r2SCAN on HSE06 geometries predicts that In_Hf-La_Hf in m-HfO2 (charge -1, spin 1/2, about C1 symmetry, nucleus: O with 1 O at 2.12 Å and 3 Hf at 2.16 to 2.18 Å, with the most spin) (remark: this charge is never the stable one; in a test radical the isotropic part was over 25% off the all-electron value) has a ¹⁷O hyperfine coupling (Axx + Ayy + Azz)/3 of -93.6 MHz and a ¹⁷O dipolar hyperfine coupling T (A∥ = a_iso + 2T) of -76.3 MHz.

DD-PBE0 on HSE06 geometries gives a Mo_Ti center in rutile O2Ti (charge 0, spin 1, about C2h symmetry, nucleus: O with 3 Ti at 1.94 to 1.97 Å, 5.44 Å from the atom with the most spin, mean of 2 alike) a ¹⁷O hyperfine coupling (Axx + Ayy + Azz)/3 of -1.11 MHz, a ¹⁷O dipolar hyperfine coupling T (A∥ = a_iso + 2T) of 0.04 MHz, an oxygen-17 quadrupole coupling constant (QCC) of 1.41 MHz and a Voronoi atomic spin population ρ of 0.000 electrons.

DD-PBE0 on HSE06 geometries predicts that Mg_Al-Y_Al in α-Al2O3 (R-3c) (charge +1, spin 1, about C1 symmetry, nucleus: O with 2 Al at 1.91 to 1.93 Å, 1 Mg at 2.00 Å, 1 Y at 2.12 Å and 1 O at 2.16 Å, 2.62 Å from the atom with the most spin) has a ¹⁷O hyperfine coupling (Axx + Ayy + Azz)/3 of -39.5 MHz, a ¹⁷O dipolar hyperfine coupling T (A∥ = a_iso + 2T) of -25.2 MHz, an oxygen-17 quadrupole coupling constant (QCC) of -4.84 MHz and a Voronoi atomic spin population ρ of 0.304 electrons.

r2SCAN on HSE06 geometries predicts that Ga_Si-S_O in quartz (O2Si) (P3221) (charge +2, spin 1/2, about C1 symmetry, nucleus: O with 2 Si at 1.59 to 1.63 Å, 3.85 Å from the atom with the most spin) (remark: in a test radical the isotropic part was over 25% off the all-electron value) has a ¹⁷O hyperfine coupling (Axx + Ayy + Azz)/3 of -3.79 MHz and a ¹⁷O dipolar hyperfine coupling T (A∥ = a_iso + 2T) of -0.80 MHz.

PBEsol on HSE06 geometries gives Ca_Ga-V_O in beta-Ga2O3 (charge +3, spin 1, on the Ga site with 4 O at a mean 1.84 Å and the O site with 3 Ga at a mean 1.91 Å, about C1 symmetry, nucleus: O with 3 Ga at 1.84 to 1.98 Å, 2.55 Å from the atom with the most spin) a ¹⁷O hyperfine coupling (Axx + Ayy + Azz)/3 of -10.6 MHz, a ¹⁷O dipolar hyperfine coupling T (A∥ = a_iso + 2T) of -14.8 MHz, an oxygen-17 quadrupole coupling constant (QCC) of 2.29 MHz and a Voronoi atomic spin population ρ of 0.185 electrons.

r2SCAN on HSE06 geometries gives a Ni_Hf center in zircon-type HfO4Si (charge 0, spin 1, about C1 symmetry, nucleus: O with 1 Si at 1.62 Å, 1 Ni at 2.12 Å and 1 Hf at 2.17 Å, 2.12 Å from the atom with the most spin) (remark: in a test radical the isotropic part was over 25% off the all-electron value) a ¹⁷O hyperfine coupling (Axx + Ayy + Azz)/3 of -23.7 MHz and a ¹⁷O dipolar hyperfine coupling T (A∥ = a_iso + 2T) of -3.57 MHz.

DFT-HSE06 gives Ta_Zr-O_i in m-O2Zr (charge 0, spin 1/2, about C1 symmetry, nucleus: O with 3 Zr at 2.04 to 2.18 Å, 2.56 Å from the atom with the most spin) (remark: this charge is never the stable one) a ¹⁷O hyperfine coupling (Axx + Ayy + Azz)/3 of -7.22 MHz, a ¹⁷O dipolar hyperfine coupling T (A∥ = a_iso + 2T) of -5.08 MHz, an oxygen-17 quadrupole coupling constant (QCC) of -0.88 MHz, an EFG asymmetry parameter η of 0.86, a Voronoi atomic spin population ρ of 0.028 electrons and an atomic s spin population ρs (PAW sphere) of 0.001 electrons.

PBEsol on HSE06 geometries predicts that Ti_Mg-V_Mg in periclase (MgO) (charge +1, spin 1/2, about Cs symmetry, nucleus: O with 5 Mg at 2.12 to 2.23 Å, with the most spin) (remark: HSE06, which gave the structure, may spread the hole too far) has a ¹⁷O hyperfine coupling (Axx + Ayy + Azz)/3 of -22.4 MHz, a ¹⁷O dipolar hyperfine coupling T (A∥ = a_iso + 2T) of -66.9 MHz, an oxygen-17 quadrupole coupling constant (QCC) of -7.76 MHz and a Voronoi atomic spin population ρ of 0.458 electrons.

DFT-HSE06 gives an Ag_Hf center in HfO4Zr (Pc) (polar orthorhombic phase, Hf and Zr in alternate (001) planes, charge +1, spin 1, about C1 symmetry, nucleus: O with 2 Hf at 2.09 to 2.13 Å, 1 O at 2.19 Å and 1 Zr at 2.20 Å, 6.3 Å from the atom with the most spin) (remark: a lower, rearranged state exists) a ¹⁷O hyperfine coupling (Axx + Ayy + Azz)/3 of -27.8 MHz, a ¹⁷O dipolar hyperfine coupling T (A∥ = a_iso + 2T) of -29.1 MHz, an oxygen-17 quadrupole coupling constant (QCC) of -4.93 MHz, an EFG asymmetry parameter η of 0.13, a Voronoi atomic spin population ρ of 0.355 electrons and an atomic s spin population ρs (PAW sphere) of 0.009 electrons.

DD-PBE0 on HSE06 geometries predicts that Mn on Ge's site in rutile GeO2 (P42/mnm) (charge 0, spin 3/2, about D2h symmetry, nucleus: O with 2 Ge at 1.87 to 1.91 Å and 1 Mn at 1.88 Å, 1.88 Å from the atom with the most spin, mean of 4 alike) has a ¹⁷O hyperfine coupling (Axx + Ayy + Azz)/3 of 0.82 MHz, a ¹⁷O dipolar hyperfine coupling T (A∥ = a_iso + 2T) of -3.12 MHz, an oxygen-17 quadrupole coupling constant (QCC) of 7.72 MHz and a Voronoi atomic spin population ρ of 0.012 electrons.

DFT-HSE06 gives Al on Zn's site next to Li on Zn's site in InGaZnO4 (P2/m) (Ga and Zn ordered in rows, charge +1, spin 1/2, about C1 symmetry, nucleus: O with 1 Ga at 1.92 Å, 1 Li at 2.01 Å and 1 Zn at 2.04 Å, with the most spin) a ¹⁷O hyperfine coupling (Axx + Ayy + Azz)/3 of -49.6 MHz, a ¹⁷O dipolar hyperfine coupling T (A∥ = a_iso + 2T) of -126 MHz, an oxygen-17 quadrupole coupling constant (QCC) of -13.6 MHz, an EFG asymmetry parameter η of 0.33, a Voronoi atomic spin population ρ of 0.834 electrons and an atomic s spin population ρs (PAW sphere) of 0.012 electrons.

DD-PBE0 on HSE06 geometries gives Si_Y-V_O in cubic O3Y2 (Ia-3) (charge 0, spin 1/2, on the Y site with 6 O at a mean 2.28 Å, about C1 symmetry, nucleus: O with 3 Y at 2.17 to 2.20 Å, 3.36 Å from the atom with the most spin) (remark: this charge is never the stable one) a ¹⁷O hyperfine coupling (Axx + Ayy + Azz)/3 of -6.71 MHz, a ¹⁷O dipolar hyperfine coupling T (A∥ = a_iso + 2T) of -1.64 MHz, an oxygen-17 quadrupole coupling constant (QCC) of 0.63 MHz and a Voronoi atomic spin population ρ of 0.022 electrons.